In3AlGeSiAs4 (space group Cm), donors: 10, acceptors: 10, bias: 0.3
functional: HSE06 with spin-orbit coupling
theoretical offset of the lowest direct gap above the band gap: 0.00 eV
electron density-of-states effective mass on the n side: 0.17 m₀